formula, space group, system, method, result
Sn3Si3C4Ge2, Pmm2, -, r²SCAN, lattice constant a 3.190 Å; lattice constant b 3.272 Å; lattice constant c 18.84 Å; density 5.350 g/cm³; mean distance to the nearest neighbour 2.146 Å
Zr2Sn2S5Se3, P3m1, pressurized to 2 GPa, HSE06+D3, lattice constant a 3.671 Å; lattice constant c 23.32 Å; density 4.987 g/cm³; mean distance to the nearest neighbour 2.579 Å
ordered In0.625Ga0.375Se, P3m1, uniaxial strain ∥ [11-20]: +1%, r2SCAN+D3(BJ), lattice constant a 3.917 Å; lattice constant c 33.26 Å; density 5.283 g/cm³; mean distance to the nearest neighbour 2.569 Å; shortest distance from Se to its first shell of neighbours 2.503 Å; longest distance from Se to its first shell of neighbours 2.625 Å
TiHfN2, R-3m, at 8 GPa, r²SCAN, lattice constant a 3.088 Å; lattice constant c 14.97 Å; density 10.25 g/cm³; mean distance to the nearest neighbour 2.166 Å; shortest distance from Hf to its first shell of neighbours 2.197 Å; longest distance from Hf to its first shell of neighbours 2.197 Å
Sb3Te4, R-3m, pressurized to 3 GPa, r2SCAN+D3(BJ), lattice constant a 4.373 Å; lattice constant c 37.90 Å; density 6.950 g/cm³; mean distance to the nearest neighbour 3.019 Å; shortest distance from Te to its first shell of neighbours 2.989 Å; longest distance from Te to its first shell of neighbours 3.138 Å
Mo2RhNi, Pmmn, -, r²SCAN, lattice constant a 4.353 Å; lattice constant b 5.309 Å; lattice constant c 4.760 Å; density 10.67 g/cm³; mean distance to the nearest neighbour 2.632 Å; shortest distance from Rh to its first shell of neighbours 2.655 Å
CaAg2SnSe4, I-42m, -, r²SCAN, lattice constant a 6.423 Å; lattice constant c 11.37 Å; density 4.887 g/cm³; mean distance to the nearest neighbour 2.616 Å
NbWS4, P2/m, -, r2SCAN+D3(BJ), lattice constant a 5.677 Å; lattice constant b 3.276 Å; lattice constant c 6.364 Å; density 5.970 g/cm³; mean distance to the nearest neighbour 2.430 Å; β of the conventional cell 107.8 °